Compound	Space group	Case	Functional	Remark	Result
Bi3InTe6	R3m	holes	r²SCAN + spin-orbit coupling	The undoped crystal's own electrons and holes change the coefficient by 10 μV/K or more up to 10¹⁹ per cm³ at 300 K, up to 10²⁰ at 600 K and up to 10²⁰ at 900 K, and the second set's often at heavier doping and lower temperature too. Those values, of which some even have their sign reversed, hang on the gap, and on giving electrons and holes the same relaxation time. r2SCAN usually makes a gap too narrow. HSE06 gives these bands a gap of 0.03 eV	maximum PF/τ at 300 K 4.0 ×10¹⁰ W/(m K² s)
HgIn4P4S	R3m	holes	r²SCAN + spin-orbit coupling	The undoped crystal's own electrons and holes change the coefficient by 10 μV/K or more up to 10¹⁸ per cm³ at 900 K, and the second set's often at heavier doping and lower temperature too. Those values hang on the gap, and on giving electrons and holes the same relaxation time. r2SCAN usually makes a gap too narrow. HSE06 gives these bands a gap of 1.16 eV	maximum PF/τ at 300 K 7.0 ×10¹⁰ W/(m K² s); maximum PF/τ at 600 K 25 ×10¹⁰ W/(m K² s); maximum PF/τ at 900 K 48 ×10¹⁰ W/(m K² s)